1. defect chalcopyrite zinc indium selenide, biaxial ε_∥ = +1%, (001) plane: GGA-PBEsol out-of-plane strain normal to (001) -1.035 %
2. tetragonal zircon bismuth orthovanadate (I4_1/amd), biaxial ε_∥ = -1.2%, (001) plane: GGA-PBE out-of-plane strain normal to (001) 0.795 %
3. Sr2TiNbO6 (P4/mmm), biaxial ε_∥ = +0.75%, (001) plane: GGA-PBE out-of-plane strain normal to (001) -0.411 %
4. tetragonal SrTiO3 (I4/mcm), -3.6% biaxial strain in the (001) plane: GGA-PBE out-of-plane strain normal to (001) 2.966 %
5. RuFe2Pd (P4/mmm), -2.4% biaxial strain in the (001) plane: GGA-PBE (remark: doubtful) out-of-plane strain normal to (001) 3.958 %
6. Li2PbGeS4 (I-4), biaxial ε_∥ = -3%, (001) plane: GGA-PBEsol out-of-plane strain normal to (001) 3.823 %
7. HgZn2Sn3P6 (P-4m2), biaxial ε_∥ = +3%, (001) plane: GGA-PBE out-of-plane strain normal to (001) -3.114 %
8. PbCd2F6 (I4/mmm), biaxial ε_∥ = +1.5%, (001) plane: GGA-PBE out-of-plane strain normal to (001) -1.096 %
9. ZrTi3NbN5 (I4mm), biaxial ε_∥ = -3%, (001) plane: GGA-PBE out-of-plane strain normal to (001) 1.511 %
10. NaNb4O5F (P4/mmm), -2% biaxial strain in the (001) plane: r²SCAN out-of-plane strain normal to (001) 1.125 %
11. tetragonal calcium tungsten oxide, biaxial ε_∥ = -2%, (001) plane: GGA-PBE out-of-plane strain normal to (001) 1.624 %
12. BaCaLuAsO6 (P42/mmc), +2% biaxial strain in the (001) plane: GGA-PBE out-of-plane strain normal to (001) -1.067 %
13. PtPdAu6 (P4/mmm), biaxial ε_∥ = +2.4%, (001) plane: GGA-PBE out-of-plane strain normal to (001) -4.149 %
14. La2IrIn8 (P4/mmm), biaxial ε_∥ = +1.2%, (001) plane: r²SCAN out-of-plane strain normal to (001) -0.822 %
15. La3Si2 (P4/mbm), biaxial ε_∥ = -2.4%, (001) plane: r²SCAN out-of-plane strain normal to (001) 1.780 %
16. CuSn3O4 (P4mm), biaxial ε_∥ = +1.6%, (001) plane: r²SCAN+D3(BJ) out-of-plane strain normal to (001) -1.654 %
17. LiC (Immm), biaxial ε_∥ = +4.5%, (001) plane: GGA-PBEsol (remark: doubtful) out-of-plane strain normal to (001) -1.457 %
18. SrNi2As2 (I4/mmm), biaxial ε_∥ = +1.2%, (001) plane: GGA-PBE out-of-plane strain normal to (001) -2.754 %
19. Fe7Co3Pd3Ni (P4mm), biaxial ε_∥ = +3.6%, (001) plane: GGA-PBE out-of-plane strain normal to (001) -5.373 %
20. SbTe4 (P4/mcc), biaxial ε_∥ = -1.5%, (001) plane: GGA-PBE out-of-plane strain normal to (001) 0.985 %
21. rutile-type ruthenium oxide, biaxial ε_∥ = +1.2%, (001) plane: r²SCAN out-of-plane strain normal to (001) -0.873 %
22. zinc(II) oxide (P4/mmm), biaxial ε_∥ = +2.4%, (001) plane: rVV10 out-of-plane strain normal to (001) 0.318 %
23. Ni3Al5 (P4/mmm), biaxial ε_∥ = -2%, (001) plane: GGA-PBEsol out-of-plane strain normal to (001) 2.891 %
24. layered perovskite SRO214 (I4/mmm), biaxial ε_∥ = -1.6%, (001) plane: GGA-PBE out-of-plane strain normal to (001) 1.018 %